First-principles data

Q: What does r2SCAN molecular dynamics give for the recoil ejection of SiBr from the surface of Si(111), with one H on each top Si atom, then modified (H replaced by Br: 2.6 per nm²) (kick along the outward normal to the group SiBr as a whole, which has 3 Si-Si bonds to the surface and whose Si lies 2.25 Å below the highest atom, 1.15 nm² cell at 0 K, one trajectory after a recoil of 18.73 eV)?
A: The highest force resisting detachment of SiBr from the surface is 4.82 eV/Å, the distance risen by the SiBr when the restoring force peaks is 1.13 Å, the angle of departure from the surface normal as the recoiling SiBr comes clear is 0 degrees, the E<sub>trans</sub>,∥(SiBr) on clearing the surface is 0.00 eV, the KE_rot + KE_vib of SiBr as it clears the surface is 0.01 eV and the slab kinetic energy as SiBr clears the surface is 0.32 eV.